Simulation summary

- clean ZnO(101̄0) (wurtzite), reaction N2H4 → NHNH2* + H* (dissociative adsorption), 1.34 nm² surface cell: r2SCAN+rVV10 interatomic distance of the newly created H-O bond in the reaction product 0.97 angstrom, interatomic distance of the newly created N-Zn bond in the reaction product 1.92 angstrom